Computed values

## interstitial hydrogen near the Al<sub>2</sub>O<sub>3</sub>/Ge(001) heterointerface, 0.9 Å into the amorphous Al2O3 from interface 1, the upper (001) face of Ge against Al2O3, bonded to 1 O at charge +1, bonded to 1 O at charge -1
HSE results
remark: one site in one model; one charge is only metastable; includes a wider rearrangement of the stack; the H stays a proton, with its electrons on the stack's own atoms; this method missed its lab check
E(0/-1) − E<sub>V</sub>, with E<sub>V</sub> of Ge: -0.07 eV
E<sub>C</sub> − E<sub>t</sub> (0/-1, Ge): 0.74 eV
(0/-1) charge transition level above the a-Al<sub>2</sub>O<sub>3</sub> VBM: 2.21 eV
separation between the amorphous Al<sub>2</sub>O<sub>3</sub> conduction-band edge and the 0/-1 trap level, E<sub>C</sub> − E<sub>t</sub>: 3.23 eV

## a Ge dangling bond (backed by three Ge) near the interface of GeO2 on Ge(110), 0.9 Å into the Ge from interface 1
HSE results
remark: one site in one model; one charge is only metastable; this method failed its lab check on Si and SiC
E(+1/0) − E<sub>V</sub>, with E<sub>V</sub> of Ge: -0.23 eV
E<sub>C</sub> − E<sub>t</sub> (+1/0, Ge): 0.89 eV
(+1/0) charge transition level above the a-GeO<sub>2</sub> VBM: 2.97 eV
separation between the amorphous GeO<sub>2</sub> conduction-band edge and the +1/0 trap level, E<sub>C</sub> − E<sub>t</sub>: 2.22 eV

## interstitial H near the interface of HfO2 on Ge(001), 5.3 Å into the Ge from interface 2, the lower (001) face of Ge against HfO2, bonded to 2 Ge at charge +1, bonded to 1 Ge at charge -1
r²SCAN results
remark: one site in one model; a metastable level in HSE06; the same calculation in HSE06 missed its lab check
E(0/-1) − E<sub>V</sub>, with E<sub>V</sub> of Ge: 0.11 eV

## a Ge vacancy near the interface of SiO2 on Ge(001), 0.8 Å into the Ge from interface 1, at a site bonded to 2 Ge + 2 O
HSE results
remark: one site in one model; a metastable level; the defect moves or rebonds away from this site; a nearby site is lower; a lower state of another sort isn't counted; includes a wider rearrangement of the stack; not converged with the cell's size; this method missed its lab check
E(-2/-3) − E<sub>V</sub>, with E<sub>V</sub> of Ge: 0.54 eV
E<sub>C</sub> − E<sub>t</sub> (-2/-3, Ge): 0.13 eV
(-2/-3) charge transition level above the a-SiO<sub>2</sub> VBM: 3.92 eV
separation between the amorphous SiO<sub>2</sub> conduction-band edge and the -2/-3 trap level, E<sub>C</sub> − E<sub>t</sub>: 3.55 eV